compound; case; theory; remark; result
Rh(CO)2 adsorbed on the Rh (100) facet; -; rev-vdW-DF2; -; "net Bader charge of the adsorbate -0.33 e; ΔΦ upon adsorption (1 adsorbate per 1.16 nm²) 0.30 eV; highest harmonic wavenumber of the adsorbate 1836 cm⁻¹"
MoI4 adsorbed on Mo(110) precovered with 10.7 NH per nm²; 1.12 nm² cell; rev-vdW-DF2; the layer rearranges into a higher form than its reference, and a lower one may exist; "net Bader charge of the adsorbate -0.70 e; ΔWF on adsorption 2.01 eV; highest harmonic wavenumber of the adsorbate 247 cm⁻¹"
atomic N adsorbed on Ir(111) precovered with 7.8 Cl per nm²; 1.03 nm² cell; rev-vdW-DF2; "the layer rearranges into a higher form than its reference, and a lower one may exist; the search may have missed a lower arrangement of the layer"; "net Bader charge of the adsorbate -0.68 e; ΔWF on adsorption 0.03 eV; highest harmonic wavenumber of the adsorbate 572 cm⁻¹"